Computed values

- BaEuAg2Cu2Ge4 (C222, No. 21): SevenNet-0 (machine-learned potential) E_form -0.36 eV per atom
- intermetallic Mo4Pd3Pt (Fmm2, No. 42): MACE-MPA-0 (machine-learned potential) E_form -0.09 eV per atom
- SnPb2STe2 (Imm2, No. 44): r²SCAN E_form -0.44 eV per atom
- intermetallic Au2InSn (Pmmn, No. 59), input structure in space group P21/m: GGA-PBEsol E_form -0.23 eV per atom
- intermetallic FePtAl (P6_3/mmc, No. 194): GGA-PBEsol E_form -0.52 eV per atom
- PtAuAg2 (R-3m): PET-MAD-S 1.6 (machine-learned potential) E_form -0.04 eV per atom
- ScGe2SbTe5 (P3m1, No. 156): DFT-LDA (remark: doubtful: it includes the strain energy of another functional's geometry) E_form -0.39 eV per atom
- Co2Au2InSb (cobalt gold indium antimonide) (P-6m2, No. 187): r²SCAN (remark: doubtful: it includes the strain energy of another functional's geometry) E_form 0.30 eV per atom
- ordered InP0.25Sb0.75 (I-42m, No. 121): DFT-LDA (remark: doubtful: it includes the strain energy of another functional's geometry) E_form -0.10 eV per atom
- intermetallic TiCo6Al5 (Cmmm, No. 65): r2SCAN+rVV10 E_form -0.53 eV per atom
- Pb5Sn3 (P4/mmm): PET-OMat-S (machine-learned potential) E_form 0.02 eV per atom
- NbSn4S8Se2 (P3m1): r2SCAN+rVV10 E_form -0.65 eV per atom
- intermetallic WCo2Pt (I-4m2, No. 119), ferromagnetic: r²SCAN (remark: doubtful: it includes the strain energy of another functional's geometry) E_form -0.05 eV per atom
- InAl4AsPSb3 (P1), P1 order with 60% unlike pairs: HSE E_form -0.37 eV per atom
- BaSrAg2AsSb (Imm2, No. 44): SevenNet-0 (machine-learned potential) E_form -0.78 eV per atom
- intermetallic Be12Ta (I4/mmm, No. 139): DFT-LDA (remark: doubtful: it includes the strain energy of another functional's geometry) E_form -0.13 eV per atom
- Hf4NbWSe6Te6 (P1, No. 1): PET-OMat-S (machine-learned potential) (remark: doubtful: it includes the strain energy of another functional's geometry) E_form -0.81 eV per atom
- Sc2ZrAs3 (scandium zirconium arsenide) (I4/mmm, No. 139): LAK (remark: doubtful: it includes the strain energy of another functional's geometry) E_form -1.32 eV per atom
- Cd4SSe2Te (R3m, No. 160): vdW-DF-C09 (remark: doubtful: it includes the strain energy of another functional's geometry) E_form -0.47 eV per atom
- Al2TaNbO8 (Cm): r²SCAN E_form -3.20 eV per atom
- AsSb2Te4 (R-3m, No. 166): optB86b-vdW (remark: doubtful: it includes the strain energy of another functional's geometry) E_form -0.03 eV per atom
- SnSi2C3 (P3m1, No. 156): DFT-LDA (remark: doubtful: it includes the strain energy of another functional's geometry) E_form 0.61 eV per atom
- TaNbC2 (P-6m2): PET-OMAD-S (machine-learned potential) E_form -0.59 eV per atom
- intermetallic MgGdPd4In2 (R-3m, No. 166): mBEEF (remark: doubtful: it includes the strain energy of another functional's geometry) E_form -0.79 eV per atom
- PdCo2RhO6 (palladium cobalt rhodium oxide) (R3, No. 146), R3 ordering, 50% unlike pairs: GGA-PBEsol E_form -0.85 eV per atom
- intermetallic Ti2CoCuAl4 (R-3m, No. 166): SevenNet-0 (machine-learned potential) E_form -0.26 eV per atom
- IrSbTe (P21/c): vdW-DF2 (remark: doubtful: it includes the strain energy of another functional's geometry) E_form -0.02 eV per atom
- Hg3Se2Te (P31m, No. 157): GGA-PBEsol E_form -0.17 eV per atom
- ZrTi2WC4 (zirconium titanium tungsten carbide) (C2/m, No. 12): DFT-LDA (remark: doubtful: it includes the strain energy of another functional's geometry) E_form -0.74 eV per atom
- Mg2YBiO6 (magnesium yttrium bismuth oxide) (R3, No. 146): SevenNet-l3i5 (machine-learned potential) E_form -2.27 eV per atom
- SrRuTeO6 (P-31c, No. 163): r²SCAN E_form -1.77 eV per atom
- Pb4HgS5 (lead mercury sulfide) (R-3m, No. 166): HSE E_form -0.43 eV per atom